Simulation summary

LaTaSbO6 in P312, No. 149 | vdW-DF-C09 (remark: doubtful: it includes the strain energy of another functional's geometry) | formation energy from the elements: -2.61 eV per atom
Ca2NbBiO6 in R3, No. 146 | MACE-MPA-0 (machine-learned potential) | formation energy from the elements: -2.63 eV per atom
CaRhCoP2 in I-4m2 | N12 (remark: doubtful: it includes the strain energy of another functional's geometry) | formation energy from the elements: -0.97 eV per atom
TaIr2 in Fd-3m | LDA (remark: doubtful: it includes the strain energy of another functional's geometry) | formation energy from the elements: -0.18 eV per atom
Ta4AlSn in I422 | MS1 | formation energy from the elements: 0.07 eV per atom
MoPd in Pmma, No. 51 | PBEsol | formation energy from the elements: -0.05 eV per atom
PdNi2BiIn6 in Pm, No. 6 | SevenNet-0 (machine-learned potential) | formation energy from the elements: -0.15 eV per atom
Sr2ScTaO6 in P4/mmm, No. 123 | LDA (remark: doubtful: it includes the strain energy of another functional's geometry) | formation energy from the elements: -3.51 eV per atom
Zr4NiPtGe2Si2 in Cm, No. 8 | BEEF-vdW (remark: doubtful: it includes the strain energy of another functional's geometry) | formation energy from the elements: -0.89 eV per atom
PbZnBiH in P3m1, No. 156 | optPBE-vdW | formation energy from the elements: 0.17 eV per atom
Cu2HgGeSe2Te2 in C2 | MACE-MPA-0 (machine-learned potential) | formation energy from the elements: -0.20 eV per atom
Ta3NbN5 in Cm | PBEsol | formation energy from the elements: -1.29 eV per atom